Calculated properties

Q: What does ωB97M-V/C-PCM//B3LYP-D4 give for the aqueous cleavage of the Ge-Ge bond of GeH2(GeH3)-GeH3 (a cluster model of germanium) by water (6 further explicit waters, in pure water, direct path with no adduct) (remark: this method missed its lab check)?
A: The free energy of the pre-reaction complex with respect to the isolated reactants at 25 °C is 36.5 kJ/mol, the intermediate free energy referenced to the free reactants (bond broken, entering group bonded to the centre, 25 °C) is 175.6 kJ/mol and the relative free energy of the product complex (PC) at 25 °C, with the sum of the isolated reactants set to zero is 53.2 kJ/mol.

Task: estimate the HISS result for a near-interface Si dangling bond with two O and one Si back-bonds at SiO2 on Si(110) (1.4 Å into the amorphous SiO2 from interface 1, total charge 0, reaction: Si-Cl + H2O → Si-OH + HCl) (remark: one path at one site in one model; a higher saddle may be missing; not checked against measurements).
Answer: TS energy vs. isolated neutral passivated site + H2O(g) 1.05 eV

Task: estimate the rev-vdW-DF2 result for the reaction Cu(hfac)(cod)* → Cu(cod)* + hfac* on Al-terminated θ-CuAl2(001) precovered with 3.8 CH3 per nm² (1.83 nm² cell, cod: 1,5-cyclooctadiene, hfac: hexafluoroacetylacetonate) (remark: this method missed its lab check on clean surfaces' barriers; the surface itself rearranges; the search may have missed a lower arrangement of the layer).
Answer: transition-state energy relative to the gas-phase reactant -2.99 eV

Q: What does r2SCAN molecular dynamics give for one impact of a neutral 25 eV O atom on rearranged form of bare β-Si3N4(0001) (incident along the normal, on a line that passes 1.78 Å from N 0.8 Å below the top and 0.46 Å from Si 1.9 Å below the top, slab at 0 K, depths below the host's highest atom, negative above it) (remark: one trajectory, not a mean)?
A: The r(projectile–nearest atom) at t = 24.7 fs is 1.67 Å, the r(projectile–nearest atom) at t = 32.2 fs is 1.66 Å, the r(projectile–nearest atom) at t = 48.3 fs is 1.72 Å, the r(projectile–nearest atom) at t = 71.8 fs is 1.70 Å, the r(projectile–nearest atom) at t = 122.4 fs is 1.71 Å and the r(projectile–nearest atom) at t = 185.6 fs is 1.71 Å.

Task: estimate the PBEsol result for the band of the antisymmetric deformation of CH3 bonded to N (3 modes per cell) at the reacting site after the step SiMe3(NMe2) → SiMe3* + NMe2* on O-covered Mo(110) (2×1, 0.5 ML, threefold hollows) (1.1 nm² cell) (remark: such values missed their lab check in r2SCAN+rVV10; the product may have lower forms).
Answer: intensity-weighted band center in the harmonic approximation 1411 1/cm

Q: What does PBEsol on HSE06 geometries give for a pair made of an oxygen self-interstitial and a titanium-on-hafnium substitution in HfO2 (#29) (charge -1, spin 1/2, about C1 symmetry, nucleus: O with 1 Ti at 1.92 Å, 1 O at 2.02 Å and 2 Hf at 2.08 to 2.39 Å, part of the defect, 2.02 Å from the atom with the most spin) (remark: this charge is never the stable one; the electron may be partly the host's own)?
A: The ¹⁷O A_iso is -57.5 MHz, the A_dip(¹⁷O) (A∥ = A_iso + 2A_dip) is -57.2 MHz, the ¹⁷O quadrupole coupling constant is -5.18 MHz and the N↑ − N↓ in the atom's Voronoi cell is 0.361 electrons.

Q: What does B2GP-PLYP-D3(BJ)//ωB97X-D3(BJ) give for gaseous Mo(acac)3⁻ (triplet, anion of: tris(acetylacetonato)molybdenum)?
A: The change in electronic energy from triplet to quintet is 0.39 eV.

Q: What does HSE06 on r2SCAN geometries give for a Zn atom (bonded to 4 O; 3.61 Å from the defect) at an O vacancy (charge +2; the missing O was bonded to 1 Ga and 3 Zn; nearest metals Zn at 2.3 Å, Zn at 2.4 Å, Zn at 2.7 Å, Ga at 3.0 Å and Ga at 3.5 Å) in amorphous Ga-Zn-O with Ga:Zn = 1:2 (remark: such values missed their lab check; a learned potential made the glass)?
A: The ⁶⁷Zn NQCC (C_Q) is 3.3 MHz.